DFT results

## InAlIrO6 (P-31c)
DFT-r2SCAN results
Ir 5d electron count per atom (filled states): 6.1
VBM-referenced center of mass of the occupied Ir 5d partial DOS: -4.85 eV
O 2p electron count per atom (filled states): 4.9
VBM-referenced center of mass of the occupied O 2p partial DOS: -3.33 eV

## hexagonal In$_6$Ir$_5$La$_7$Ge$_3$ (No. 174)
DFT-r2SCAN results
plasma frequency: 1.51 eV
Fermi velocity v$_F$ (rms): 1.63 ×10⁵ m/s
ρ·λ: 38.1 ×10⁻¹⁶ Ω m²
minimum plasma energy ħω_p: 1.28 eV
ω$_p$,max: 1.89 eV
ρλ along the most favorable axis: 23.4 ×10⁻¹⁶ Ω m²

## Mg2NiWO6 (R3)
r2SCAN+U shifted to the HSE06 gap results
refractive index in the long-wavelength limit: 2.10
ion-clamped dielectric constant: 4.40
RI at 589 nm: 2.17
long-wavelength Δn: 0.002
birefringence value (Δn) at λ = 589 nm: 0.005
Abbe number: 21

## tetragonal Ir$_5$CrP (No. 123)
DFT-r2SCAN results
cell volume per atom: 14.0 Å³ per atom

## tetragonal CuZr$_4$ (No. 87)
DFT-r2SCAN results
ε$_2$^inter(0.5 eV): 127
ε$_2$^inter(0.75 eV): 63
ε$_2$^inter(1 eV): 38
ε$_2$^inter(1.25 eV): 30
ε$_2$^inter(1.5 eV): 26
ε$_2$^inter(2 eV): 20

## Sr2MgWN4 (Pmmn)
DFT-r2SCAN results
energy separation between the two highest valence bands: 0.00 eV

## Ca3ZnIn2 (Cmmm)
DFT-r2SCAN results
unscreened free-carrier plasma energy ħω_p: 6.00 eV
minimum Drude plasma frequency over polarization directions: 5.90 eV
position of the lowest plasmon resonance: 11.43 eV
−ε′/ε″ (633 nm): 0.51
solar absorptivity of the opaque material: 33 %
daylight transmittance of a 10 nm film: 35 %

## KNp3O9 (Pm)
r2SCAN shifted to the HSE06 gap results
theoretical absorption onset relative to the band gap: 0.78 eV
energy at which direct absorption first reaches 10 per micrometre: 4.21 eV
direct absorption coefficient at 589 nm: 0.00 per μm
ideal solar cell efficiency η (thickness L = 0.5 μm, direct absorption): 5.8 %

## CaAl2Se4 (P4/nbm)
r2SCAN+rVV10 results
V$_{zz}$(Ca): 1.00 ×10²¹ V/m²
electric field gradient asymmetry η at the calcium nucleus: 0.00
absolute value of eQV_zz/h at the calcium nucleus: 0.991 MHz
maximum calcium nuclear quadrupole resonance (NQR) frequency: 0.212 MHz
V$_{zz}$(Se): -11.6 ×10²¹ V/m²
electric field gradient asymmetry η at the selenium nucleus: 0.57

## orthorhombic In$_6$Mn$_6$Sc (No. 71)
DFT-r2SCAN results
maximum integrated spin magnetization within an atomic sphere: 3.85 Bohr magnetons
energy of the most stable non-altermagnetic spin configuration with respect to the most stable altermagnetic one: -37 meV per magnetic atom

## trigonal Rb$_3$HoAs$_2$O$_8$ (No. 164)
DFT-HSE06 results
remark: 4f levels left out
theoretical minimum direct band gap: 5.85 eV

## tetragonal GdSbSe (No. 129), Sb-121 Moessbauer spectrometry
r2SCAN+rVV10 results
Sb isomer shift relative to InSb: -1.02 mm/s
Mössbauer quadrupole coupling of antimony: 17.67 mm/s
V$_{zz}$(Sb): -40.3 ×10²¹ V/m²
electric field gradient asymmetry η at the antimony nucleus: 0.00